Task: estimate the SCAN+rVV10 result for As incorporated on the Ge sublattice in orthorhombic GeOSr₃ [Imma] (1 in every 8 substituted) (remark: doubtful: it includes the strain energy of another functional's geometry).
Answer: substitution energy -0.80 eV

Q: What does LDA give for Y substituting for Ca in CaGeO3 perovskite [Pnma] (1 in 8)?
A: The computed largest gap near EF is 2.109 eV and the computed energy gap between occupied and unoccupied states is 0.000 eV.

Task: estimate the HISS result for the (100) surface of LaCoSb2 [P4/nmm] (10.9 Å film) (remark: doubtful).
Answer: work function φ 3.92 eV

Q: What does GW (G₀W₀@PBEsol) give for a neutral S interstitial in Hg3Zn5SSe7 [Pm] (32-atom cell)?
A: The computed largest gap near EF is 0.793 eV and the computed energy gap between occupied and unoccupied states is 0.793 eV.

Q: What does r²SCAN give for rhombohedral FLuO [R-3m] (remark: doubtful)?
A: The CBM effective mass is 0.42 m₀.

Task: estimate the r²SCAN result for a neutral Rh vacancy in rhombohedral Ga₂PdRhSc₄ [R-3m] (supercell size: 32 atoms).
Answer: density of electronic states g(E) within roughly 0.4 eV on either side of the Fermi level 0.571 states/eV per atom

Task: estimate the r2SCAN+rVV10 result for B incorporated on the Pt sublattice in 1T-PtSe₂ [P-3m1] (1 in every 9 substituted).
Answer: density of electronic states g(E) within roughly 0.4 eV on either side of the Fermi level 0.219 states/eV per atom

Task: estimate the GGA-PBEsol result for Zr2CoSi [Pmc21].
Answer: θD from elastic constants 381.8 K

Task: estimate the r2SCAN+D3(BJ)-ATM result for a nanosheet of monoclinic ordered MoS₁.₅Te₀.₅ [C2/m] (number of layers: 1).
Answer: cleaving energy 0.30 J m-2

Q: What does GGA-PBEsol give for trigonal AgAlCo₂(11-20) surface [P3m1] (film thickness 6.7 Å)?
A: The work function φ is 4.40 eV.

Task: estimate the HSE result for a neutral Al vacancy (6-fold site) in Sr5Al5Sn [P-6m2] (44-atom cell).
Answer: density of electronic states g(E) within roughly 0.4 eV on either side of the Fermi level 0.269 states/eV per atom

Q: What does SOGGA11 give for BaMgInGa3 [P3m1]?
A: The density of electronic states g(E) within roughly 0.4 eV on either side of the Fermi level is 0.501 states/eV per atom and the mixing enthalpy with respect to P6/mmm BaMgGa₄ and P6/mmm BaMgIn₄ is 20.03 meV per atom.

Task: estimate the r²SCAN result for a neutral Zn vacancy in tetragonal BeMgO₄Zn₂ [I-42m] (40-atom supercell, elemental reference states).
Answer: formation enthalpy 6.04 eV

Q: What does v2-sregTM give for the (11-20) surface of Y5N [R-3m] (5.2 Å film)?
A: The work function φ is 3.05 eV.

Task: estimate the LDA result for trigonal BiK₃O₉Ta₂ [P-3m1].
Answer: computed largest gap near EF 1.196 eV and computed energy gap between occupied and unoccupied states 1.196 eV

Task: estimate the r²SCAN result for orthorhombic Ba₂CoCu₂O₂SSe [Cmmm] (remark: doubtful: the cell isn't fully relaxed).
Answer: magnetic moment 0.32 μB per atom